Q: What does PBEsol give for Co<sub>4</sub>GeSi [P4/mmm, #123]?
A: The formation energy is -0.1 eV per atom.

Q: What does r2SCAN+rVV10 give for Re<sub>3</sub>MoSe<sub>2</sub>Te<sub>6</sub> [P3m1, #156]?
A: The formation energy is 0.0 eV per atom.

Task: estimate the PET-OMAD-S (machine-learned potential) result for ScYN<sub>2</sub> [P2/m, #10].
Answer: formation energy -1.9 eV per atom

Q: What does HSE06 give for CaZnCl<sub>4</sub> [I4<sub>1</sub>/a, #88]?
A: The formation energy is -1.9 eV per atom.

Task: estimate the PET-OMAD-S (machine-learned potential) result for MgSc<sub>2</sub>Ir [Fm-3m, #225].
Answer: formation energy -0.6 eV per atom

Q: What does SevenNet-0 (machine-learned potential) give for Ba<sub>2</sub>HgSOBr<sub>2</sub> [Cm, #8]?
A: The formation energy is -1.8 eV per atom.

Q: What does PBEsol give for HfSi<sub>3</sub>C<sub>4</sub> [P-4m2, #115]?
A: The formation energy is -0.1 eV per atom.

Task: estimate the PET-OMat-S (machine-learned potential) result for TaHfMo<sub>2</sub>P<sub>4</sub> [Amm2, #38].
Answer: formation energy -0.8 eV per atom

Task: estimate the PET-OMat-S (machine-learned potential) result for Zn4SeTe3 [R3m].
Answer: formation energy -0.5 eV per atom

Q: What does HSE06 give for KRbAg2ZrTe4 [P2]?
A: The formation energy is -0.9 eV per atom.

Task: estimate the SevenNet-l3i5 (machine-learned potential) result for BaScHg2Al2 [P-3m1].
Answer: formation energy -0.4 eV per atom

Q: What does TPSS give for SrYNO [P4/mmm, #123]?
A: The formation energy is -2.2 eV per atom.

Q: What does r2SCAN+SOC give for InTiF<sub>5</sub> [Imm2, #44]?
A: The formation energy is -3.1 eV per atom.

Task: estimate the PBEsol result for Sn2Ge3 [R3m].
Answer: formation energy 0.0 eV per atom

Q: What does HSE06 give for Ru<sub>2</sub>Mo<sub>3</sub>N<sub>5</sub> [P-6m2, #187] (remark: doubtful: it includes the strain energy of another functional's geometry)?
A: The formation energy is 0.2 eV per atom.

Q: What does HSE06 give for In<sub>4</sub>AuAs<sub>5</sub> [Imm2, #44]?
A: The formation energy is -0.2 eV per atom.

Task: estimate the WC result for Pd<sub>2</sub>P<sub>4</sub>S<sub>11</sub>O [P2, #3] (remark: doubtful: it includes the strain energy of another functional's geometry).
Answer: formation energy -0.3 eV per atom

Task: estimate the HSE06 result for HfMo<sub>2</sub>NbN<sub>4</sub> [Pmm2, #25] (remark: doubtful: it includes the strain energy of another functional's geometry).
Answer: formation energy -0.9 eV per atom

Q: What does r2SCAN+D3(BJ) give for KTlInTaSe4 [I222]?
A: The formation energy is -0.9 eV per atom.

Q: What does SCAN+rVV10 give for Cs<sub>3</sub>Rb<sub>5</sub>Te<sub>4</sub> [Pm, #6]?
A: The formation energy is -1.2 eV per atom.

Q: What does r2SCAN give for Hf3SiC [Cmcm]?
A: The formation energy is -0.9 eV per atom.

Task: estimate the vdW-DF-C09 result for potassium calcium bromide [Cmcm, #63].
Answer: formation energy -2.4 eV per atom

Q: What does LDA give for Mg<sub>2</sub>Ga<sub>2</sub>S<sub>2</sub>Se<sub>3</sub> [P-3m1, #164]?
A: The formation energy is -1.0 eV per atom.

Task: estimate the PET-MAD-S 1.6 (machine-learned potential) result for Zr<sub>3</sub>Ti<sub>6</sub>CN<sub>2</sub> [C2/m, #12].
Answer: formation energy -0.9 eV per atom

Q: What does PBEsol+D3(BJ) give for MgAgF3 [R-3] (remark: doubtful: it includes the strain energy of another functional's geometry)?
A: The formation energy is -2.4 eV per atom.

Task: estimate the r2SCAN result for Zn<sub>7</sub>Sn<sub>3</sub> [C2/m, #12] (remark: doubtful: it relaxed to a cell whose proportions differ from the given one's by over 8%).
Answer: formation energy 0.2 eV per atom

Task: estimate the HSE06 result for SrCaSn [Pnma].
Answer: formation energy -0.7 eV per atom

Task: estimate the r2SCAN result for Zr<sub>3</sub>C [R-3c, #167].
Answer: formation energy -0.5 eV per atom

Q: What does PET-MAD-S 1.6 (machine-learned potential) give for Hf2TiN2 [R-3m]?
A: The formation energy is -1.6 eV per atom.

Task: estimate the PET-MAD-S 1.6 (machine-learned potential) result for ZrSi<sub>2</sub>C<sub>3</sub> [Pmm2, #25].
Answer: formation energy -0.1 eV per atom

Q: What does LDA give for Cd2Al2O5 [R3m] (remark: doubtful: it includes the strain energy of another functional's geometry)?
A: The formation energy is -2.3 eV per atom.

Task: estimate the PET-OMAD-S (machine-learned potential) result for AgSn<sub>2</sub>Sb [R3m, #160].
Answer: formation energy 0.1 eV per atom